Compound & Symmetry & System & Functional & Remark & Result \\
\hline
Pd$_{3}$PtSe$_{8}$ & C2/m & - & r²SCAN+D3(BJ) & - & DOS within ~0.4 eV of E$_{F}$ 0.348 states/eV per atom \\
Ni$_{5}$CuSc$_{5}$Mg & Cm & - & HSEsol & - & calculated band gap 0.00 eV \\
Ir$_{5}$MnV$_{4}$ & P4/mmm & - & SevenNet-l3i5 (machine-learned potential) & - & bulk modulus B 281 GPa \\
V$_{2}$Mo$_{2}$S$_{3}$Te$_{5}$ & P3m1 & - & r²SCAN+rVV10 & - & DOS within ~0.4 eV of E$_{F}$ 0.226 states/eV per atom; electron spin polarization in an energy window around E$_{F}$ 14.05 %; maximum spin magnetic moment on a single atom 1.220 μ_B \\
Al$_{2}$SSe$_{2}$ & Cm & - & r2SCAN meta-GGA & - & calculated band gap 2.74 eV \\
TiVO4 & P21/m & (010) surface, 3.7 Å film & DFT (PBEsol) & - & surface energy σ 0.33 J m-2 \\
CrTi$_{2}$Zr$_{2}$N$_{5}$ & I4/mmm & - & HLE17 & - & DOS within ~0.4 eV of E$_{F}$ 0.401 states/eV per atom; electron spin polarization in an energy window around E$_{F}$ 13.21 %; maximum spin magnetic moment on a single atom 3.487 μ_B \\
In8P3As5 & R3m & neutral P vacancy (site 2 of 3), 48-atom cell & DFT (PBEsol) & doubtful & total spin moment per cell 0.367 μ_B; maximum spin magnetic moment on a single atom 0.029 μ_B \\
Pd$_{3}$MoHf$_{4}$ & P4/mmm & (110) slab, 11.5 Å film & HSE06 hybrid DFT & - & calculated band gap 0.00 eV \\
Au$_{4}$MgSr$_{2}$Ge$_{3}$ & C222 & Sn atom occupying a Ge lattice site (Sn$_\text{Ge}$) (4-fold site), 1 in 9 & HSE06 hybrid DFT & - & DOS within ~0.4 eV of E$_{F}$ 0.346 states/eV per atom \\
MnP-type platinum silicide & - & Nb atom occupying a Si lattice site (Nb$_\text{Si}$), 1 in 16 & r2SCAN meta-GGA & - & a-axis length 5.796 Å; b 3.596 Å; lattice parameter c 5.886 Å; average of the 8 shortest interatomic distances from the doping site 2.782 Å; per-atom volume change ΔV/V$_{0}$ 1.736 % \\
IrRu$_{3}$ & Pmmn & (100) slab, 8.5 Å film & MS-B86bl & - & DOS within ~0.2 eV of E$_{F}$ 1.041 states/eV per atom \\
TmBi2O4Cl & P4/mmm & neutral Bi vacancy, 32-atom cell & DFT (PBEsol) & - & average outward breathing displacement of the defect's nearest neighbours 0.290 Å; maximum change in position of a host atom 0.301 Å \\
Al$_{3}$Ga$_{2}$InSb$_{6}$ & Pm & neutral Ga monovacancy (V$_\text{Ga}$) (site 1 of 2), 48-atom cell, from the pure elements & r2SCAN meta-GGA & doubtful & defect formation enthalpy ΔH$_{f}$ 2.56 eV \\
SnGaBiTe & R3m & Si atom occupying a Sn lattice site (Si$_\text{Sn}$), 1 in 7 & DFT-LDA & - & DOS within ~0.4 eV of E$_{F}$ 0.121 states/eV per atom \\
Pt2Si3 & P63/mmc & Bi substituting for Si (6-fold site), 4.17% Bi & r²SCAN+SOC & - & DOS within ~0.4 eV of E$_{F}$ 0.290 states/eV per atom \\
gadolinium niobate & C2/c & Re atom occupying a Nb lattice site (Re$_\text{Nb}$), 25% Re & LDA+U & - & total spin moment per cell 30 μ_B; maximum spin magnetic moment on a single atom 6.876 μ_B \\
Ga$_{2}$InSb$_{3}$ & Cmc2$_{1}$ & (110) slab, 13.0 Å film & HSE06 hybrid DFT & - & surface energy σ 0.41 J m-2 \\
Sc2Ni9Ga & P4/mmm & Cu substituting for Ni (site 3 of 4), 1 in 36 & DFT (PBEsol) & doubtful: two programs disagree under PBEsol & DOS within ~0.4 eV of E$_{F}$ 0.940 states/eV per atom; total spin moment per cell 5.458 μ_B; maximum spin magnetic moment on a single atom 0.315 μ_B \\
MnRhCoSi & F-43m & (110) surface, 8.1 Å film & HSE06 hybrid DFT & - & net spin moment 1.37 μB per atom \\
Pt$_{3}$Cs$_{6}$CP$_{5}$ & P1 & far pair & DFT (PBEsol) & - & E(pair) − E(isolated defects) -0.172 eV \\
In$_{7}$Pd$_{2}$Sc & I4/mmm & (100) slab, 9.0 Å film & r2SCAN meta-GGA & - & work function φ 4.37 eV \\
Al$_{3}$MoSc$_{4}$ & I4/mmm & neutral Sc antisite on the Al site (Sc$_\text{Al}$) (8-fold site), 32-atom cell, from the pure elements & DFT (PBEsol) & - & defect formation enthalpy ΔH$_{f}$ 1.66 eV \\
NbCsP$_{2}$O$_{8}$ & C2/m & Cl atom occupying an O lattice site (Cl$_\text{O}$) (site 3 of 3), 1 in 24 & r²SCAN+rVV10 & - & total spin moment per cell 1 μ_B; maximum spin magnetic moment on a single atom 0.499 μ_B \\
Ruddlesden-Popper Sr2TiO4 & I4/mmm & (100) surface, 7.7 Å film & HSE06 hybrid DFT & - & calculated minimum direct band gap 4.100 eV \\
Co$_{7}$RuTa$_{3}$Ti & R3m & Cu atom occupying a Ru lattice site (Cu$_\text{Ru}$), 1 in 4 & DFT (PBEsol) & - & substitution energy E$_{sub}$ 0.52 eV \\
MgPb4S4Se & C2/m & (110) surface, 11.6 Å film & r2SCAN meta-GGA & - & CBM depth below vacuum 3.23 eV \\
InSc$_{4}$YN$_{6}$ & P3m1 & Cd atom occupying a Sc lattice site (Cd$_\text{Sc}$) (site 3 of 4), 1 in 12 & r2SCAN meta-GGA & - & substitution energy E$_{sub}$ 6.34 eV \\
SrCa3Zn2 & P4mm & (110) surface, 10.5 Å film & DFT (PBEsol) & doubtful & DOS within ~0.2 eV of E$_{F}$ 1.003 states/eV per atom \\
VCa$_{2}$O$_{3}$ & Immm & N atom occupying an O lattice site (N$_\text{O}$) (site 1 of 2), 1 in 24 & r2SCAN meta-GGA & - & substitution energy E$_{sub}$ 3.73 eV \\
Sn$_{4}$Mn$_{4}$La$_{3}$ & Immm & - & PET-OMat-S (machine-learned potential) & not the ground state & bulk modulus B 57 GPa \\
Pt4S2Se3Te3 & Cm & sheet, 1 layer & N12 & doubtful: it includes the strain energy of another functional's geometry & E$_{f}$ -0.30 eV/atom \\